[r²SCAN-D4//ωB97X-D3(BJ)] gaseous ZnEt2(NH3), name: amminediethylzinc (remark: not checked against measurements): IE_v = 7.56 eV, adiabatic ionization energy (AIE) = 6.91 eV
[B2GP-PLYP-D3(BJ)//ωB97X-D3(BJ)] gaseous Ru(CO)3(NMe3), name: tricarbonyl(trimethylamine)ruthenium (remark: not checked against measurements; an electronic state is unsure): IE_v = 7.86 eV
[PBE0-D3(BJ)//ωB97X-D3(BJ)] gaseous ZnMeEt, name: ethyl(methyl)zinc: IE_v = 8.77 eV
[r²SCAN-D4//ωB97X-D3(BJ)] gaseous Ta(NtBu)Br3, name: tribromo(tert-butylimido)tantalum (remark: not checked against measurements): IE_v = 8.96 eV, adiabatic ionization energy (AIE) = 8.62 eV, EA_vert = 0.91 eV, AEA = 1.26 eV, vertical detachment energy (VDE) of the anion = 1.70 eV
[B2GP-PLYP-D3(BJ)//ωB97X-D3(BJ)] gaseous GaMe2(NHMe), name: dimethyl(methylamido)gallium: IE_v = 8.45 eV
[B2GP-PLYP-D3(BJ)//ωB97X-D3(BJ)] gaseous V(O)Me2, name: dimethyloxovanadium (remark: not checked against measurements): IE_v = 7.96 eV, adiabatic ionization energy (AIE) = 7.71 eV, EA_vert = 0.58 eV, AEA = 1.33 eV, vertical detachment energy (VDE) of the anion = 1.68 eV
[ωB97M-V//ωB97X-D3(BJ)] gaseous AlOCl2, name: dichlorooxoaluminium (remark: not checked against measurements): IE_v = 12.06 eV, IP_ad (cation rearranges during geometry optimization) = 10.22 eV, EA_vert = 3.04 eV, AEA = 3.55 eV, vertical detachment energy (VDE) of the anion = 4.03 eV
[ωB97M-V//ωB97X-D3(BJ)] gaseous BH2(OMe), name: methoxyborane (remark: not checked against measurements): IE_v = 11.33 eV, adiabatic ionization energy (AIE) = 10.29 eV
[PBE0-D3(BJ)//ωB97X-D3(BJ)] gaseous NF2, name: nitrogen difluoride (remark: not checked against measurements): IE_v = 12.24 eV, adiabatic ionization energy (AIE) = 11.70 eV, EA_vert = 0.28 eV, AEA = 0.82 eV, vertical detachment energy (VDE) of the anion = 1.42 eV
[CCSD(T)//ωB97X-D3(BJ)] gaseous Hf(O)H2, name: dihydridooxohafnium (remark: not checked against measurements): IE_v = 10.35 eV, IP_ad (cation rearranges during geometry optimization) = 7.46 eV, EA_vert = 1.40 eV, AEA = 1.49 eV, vertical detachment energy (VDE) of the anion = 1.55 eV
[B2GP-PLYP-D3(BJ)//ωB97X-D3(BJ)] gaseous C2HF5, name: pentafluoroethane: IE_v = 13.48 eV, adiabatic ionization energy (AIE) = 11.99 eV
[B2GP-PLYP-D3(BJ)//ωB97X-D3(BJ)] gaseous Hf(CF3)(OMe)3, name: trimethoxo(trifluoromethyl)hafnium (remark: not checked against measurements): IE_v = 10.12 eV, IP_ad (cation rearranges during geometry optimization) = 8.78 eV
[ωB97M-V//ωB97X-D3(BJ)] gaseous Pt(cod), name: (1,5-cyclooctadiene)platinum (remark: not checked against measurements): IE_v = 7.45 eV, adiabatic ionization energy (AIE) = 5.85 eV, EA_vert = 0.54 eV, AEA = 0.60 eV, vertical detachment energy (VDE) of the anion = 0.58 eV
[PBE0-D3(BJ)//ωB97X-D3(BJ)] gaseous GaBr3(C2H4), name: tribromo(ethylene)gallium (remark: not checked against measurements): IE_v = 9.88 eV, adiabatic ionization energy (AIE) = 9.44 eV, EA_vert = 0.40 eV, AEA = 2.22 eV, vertical detachment energy (VDE) of the anion = 3.44 eV
[B2GP-PLYP-D3(BJ)//ωB97X-D3(BJ)] gaseous IrF(CO)2, name: dicarbonylfluoroiridium (remark: not checked against measurements): IE_v = 10.01 eV, adiabatic ionization energy (AIE) = 9.87 eV, EA_vert = 1.41 eV, AEA = 1.95 eV, vertical detachment energy (VDE) of the anion = 2.53 eV
[ωB97M-V//ωB97X-D3(BJ)] gaseous LuS, name: lutetium monosulfide (remark: not checked against measurements): IE_v = 6.89 eV, adiabatic ionization energy (AIE) = 6.87 eV, EA_vert = 1.92 eV, AEA = 2.00 eV, vertical detachment energy (VDE) of the anion = 2.02 eV